Simulation summary

Within HSE, melt-quenched amorphous La$_{0.6}$Si$_{0.4}$O$_x$ (remark: a learned potential made the glass) is found to have a theoretical gap with tail states of 5.558 eV.
Within HSE, melt-quenched amorphous SiTiO$_x$ (Si:Ti = 92:8) (remark: a learned potential made the glass) is found to have a theoretical gap with tail states of 5.175 eV.